First-principles data

Formula  Symmetry  System  Functional  Remark  Effective mass of electrons [m_e]  experimental value
ZnPb4S4Se  P1  -  DFT (PBEsol)  doubtful  0.23  -
InAl2Ga2Sb5  P1  -  DFT (r2SCAN)  -  0.06  -
Cd2ZnSSe2  Cmc21  -  DFT (PBEsol)  -  0.09  -
C16H22O8  P-1  at 2 GPa  DFT (r2SCAN)  doubtful  7.79  -
Ga6AlPSb6  Imm2  -  DFT (r2SCAN)  -  0.05  -
C4Cl6Ge2O4Ru  P21/c  -  optPBE-vdW  doubtful  6.10  -
francium palladium hydride Fr2PdH4  I4/mmm  -  r2SCAN+rVV10  -  0.50  -
LiZn2ScO4  Ama2  -  AM05  -  0.43  -
ZrGeO4 (zirconium germanate)  Cmmm  -  DFT (r2SCAN)  -  0.40  -
SrPS4  P-1  -  DFT (r2SCAN)  -  1.85  -
Bi2SnGeSb2Te8  Pm  -  vdW-DF2  -  0.11  -
C5H11NO2  P21/c  at p = 4 GPa  r2SCAN+D3(BJ)-ATM  doubtful  3.45  -
PbCrF4  C2/m  -  LAK  -  0.57  -
Sr2Ca2Sb2Se  I4/mmm  in the Ba2Ca2Sb2Se lattice  DFT (PBEsol)  -  0.27  -
sodium niobium tungsten oxide NaNbWO6  P-421m  under biaxial strain of +1% in the (001) plane, other dimensions fixed  DFT (PBEsol)  doubtful  0.85  -
C4H6N4O3S2  P-1  -  r2SCAN+D3(BJ)  -  2.94  -
RbLiMoO4 (rubidium lithium molybdate)  P31c  (0001) in-plane biaxial strain of +1%  hybrid DFT (HSE06)  doubtful  4.02  -
Sr10N4SeS3  P1  (010) in-plane biaxial strain of -2%  hybrid DFT (HSE06)  -  0.31  -
lithium niobate-type zinc metagermanate  -  -  DFT (PBEsol)  -  0.22  -
GeAs4S7  P-3m1  -  rev-vdW-DF2  -  0.24  -
C4H6S2  Fdd2  -  PBEsol+D3(BJ)  doubtful: it relaxed to a cell whose proportions differ from the given one's by over 8%  1.22  -
cesium sodium mercury antimonide Cs2Na2HgSb2  R-3m  -  HLE16  -  0.56  -
C6H17BiN2O5  P-1  -  r2SCAN+D3(BJ)  -  1.84  -
WS2 (tungsten disulfide)  P-6m2  at p = 1.5 GPa  DFT (LDA)  -  0.57  -
sodium tantalum selenide Na3TaSe4  I-42m  -  hybrid DFT (HSE06)  -  0.97  -
La3Cu3Bi4 intermetallic  I-43d  -  EV93  doubtful: the gap is so narrow that the bands may be inverted  0.25  -
InSeCl (indium selenide chloride)  P3m1  -  WC  -  0.23  -
C2H7N3O2  P-1  -1.2% biaxial strain in the (010) plane  DFT (r2SCAN)  -  3.36  -
Bi6O8Te  R-3  -  DFT (PBEsol)  -  0.48  -
ZnS (zinc sulfide)  P63mc  uniaxial strain ∥ [11-20]: +2.4%  DFT (PBEsol)  -  0.17  unstrained ZnS (phase not stated): electron mass = 0.28 m_e (300 K)
C7H4Cl2O  P21  (001) in-plane biaxial strain of -1.5%  r2SCAN+D4  -  3.64  -
potassium lanthanum tin oxide KLaSn2O6  P4/mmm  uniaxial strain ∥ [100]: +2.4%  DFT (PBEsol)  -  0.20  -